DFT results

- wurtzite-structure AlN containing 8.33 at.% magnesium and 8.33 at.% titanium relative to total cations, ε = -1% (biaxial), (0001) film, Al40Mg4Ti4N48 SQS supercell, collective wurtzite-to-wurtzite inversion via the layered-hexagonal geometry: r2SCAN+rVV10 (remark: this method missed its lab check; real films switch at far lower fields) intrinsic coercive field for forward switching, from the steepest slope of the energy path 35.0 MV/cm, Ec (intrinsic, max. path slope, backward) 33.8 MV/cm
- polar Pca2₁ phase of HfO2 with 3.12 cat.% Sr and 6.25 cat.% Nb, all stresses relaxed to zero, one SQS model Hf29Nb2SrO64, homogeneous (not domain-wall) switching with polar and spacer layers swapped: DFT (r2SCAN) (remark: the same calculation in r2SCAN+rVV10 missed its lab check; another path to the same state is lower; real films switch at far lower fields) intrinsic coercive field for forward switching, from the steepest slope of the energy path 11.5 MV/cm, Ec (intrinsic, max. path slope, backward) 15.3 MV/cm
- O-substituted wurtzite AlN (anion-site fraction 6.25%) with compensating cation vacancies (cation-site fraction 2.08%), (0001) film at -1% biaxial strain, Al47N45O3 cell, uniform polarization reversal through the layered hexagonal structure: r2SCAN+rVV10 (remark: this method missed its lab check; real films switch at far lower fields) intrinsic coercive field for forward switching, from the steepest slope of the energy path 43.1 MV/cm, Ec (intrinsic, max. path slope, backward) 43.2 MV/cm
- vacancy-compensated Sc-doped Pca2₁ HfO2, Sc on 12.5% of cation sites and vacancies on 3.12% of O sites, uniform cation-plane-crossing switching path through Pbcm (oxygen crosses), (001) film, ε_biax = -2%, one quasirandom Hf28Sc4O62 cell: DFT-PBEsol (remark: the same calculation in r2SCAN+rVV10 missed its lab check; includes an atom's hop to another site; real films switch at far lower fields) intrinsic coercive field for forward switching, from the steepest slope of the energy path 17.1 MV/cm, Ec (intrinsic, max. path slope, backward) 17.3 MV/cm